DFT results

formula, system, theory, remark, initial-state Zn 1s core-level binding energy shift relative to the Zn average in the defect-free film [eV], change in the atom's initial-state Zn 1s binding energy on introducing the defect [eV]
amorphous gallium-zinc oxide (1:5 Ga:Zn), "Zn atom (bonded to 3 O; to 4 O without the defect; 2.61 Å from the defect) at an O vacancy holding one H (charge +1; as H on metal; the missing O was bonded to 2 Ga and 1 Zn; nearest metals Ga at 1.9 Å, Ga at 2.0 Å, Zn at 2.6 Å, Zn at 3.0 Å and Zn at 3.4 Å)", DFT-r2SCAN, "not checked against measurements; a learned potential made the glass; without the cell's charged background, about 0.2 eV higher per unit of positive charge; with the core hole its sign may differ", 0.98, 1.07
amorphous gallium-zinc oxide (2:1 Ga:Zn), "Zn atom (bonded to 4 O; 3.74 Å from the defect) at interstitial H (charge -1; as H on metal; nearest metals Ga at 1.6 Å, Ga at 2.5 Å, Ga at 2.9 Å, Ga at 3.0 Å and Ga at 3.2 Å)", DFT-r2SCAN, "not checked against measurements; a learned potential made the glass; usually not the lowest form at this charge; without the cell's charged background, about 0.2 eV higher per unit of positive charge; with the core hole its sign may differ", 0.07, -0.25